DFT results

Calculations on a Mn₂Sb₃Te(101) slab in Pm, monoclinic (top layer half a layer of Te, then Sb) with r²SCAN yield an averaged surface energy E_surf of 0.73 J/m2 and a mean tensile surface stress τ (in-plane average) of 0.9 N/m.

With r²SCAN, we obtain for an ordered In₀.₇₅Ga₀.₂₅P(210) slab in P4̄3m, cubic (top layer half a layer of P, then 2 In and, on the other side, top layer half a layer of P, then P and InGa) an averaged surface energy E_surf of 1.01 J/m2 and a mean tensile surface stress τ (in-plane average) of 1.1 N/m.

With r²SCAN, we obtain for the (001) surface of CoIr₃ intermetallic in I4/mmm, tetragonal (top layer 2 Ir, then CoIr and, on the other side, top layer CoIr, then 2 Ir) an averaged surface energy E_surf of 3.10 J/m2 and a mean tensile surface stress τ (in-plane average) of 3.8 N/m.

With r²SCAN, we obtain for the (10-11) surface of Ca2Ni3CuSi2 in P3m1 (ending in half a plane of Ni over Si and, on the other side, ending in half a plane of Ni over Cu) an averaged surface energy E_surf of 1.61 J/m2 and a mean tensile surface stress τ (in-plane average) of 0.7 N/m.